First-principles data

Crystal & System & Functional & Remark & WF shift vs. uncoated substrate (flat-band vacuum-level step) [eV] \\
\hline
bare rutile TiO2(110) & ordered monolayer of the thiol C6H5F9S (R-SH → RS* + H*, R = 1H,1H,2H,2H-perfluorohexyl, H* on a surface anion), 3.49 molecules per nm², 2 per cell & rev-vdW-DF2 & this kind of calculation missed its lab check; sensitive to the slab's thickness; such changes were mostly too negative; protons moved, so the layer isn't quite the equation's product & 0.14 \\